Within HISS, the (10-10) surface of LuPtSn (space group P-62m) (12.8 Å film) (remark: doubtful: it includes the strain energy of another functional's geometry) is found to have a specific surface energy of 1.51 J m⁻². Within DFT-r2SCAN, Sc₂ZnAl (110) (space group P4/mmm, #123) (slab thickness = 4.7 Å) is found to have a specific surface energy of 1.43 J m⁻². MnRuCoSn (110) (space group F4̄3m, #216) (slab thickness = 8.6 Å) was studied in MACE-MPA-0 (machine-learned potential), where its specific surface energy equals 1.54 J m⁻². Within WC, L21 HfNi₂Al (110) (slab thickness = 8.5 Å) (remark: doubtful: it includes the strain energy of another functional's geometry) is found to have a specific surface energy of 2.13 J m⁻².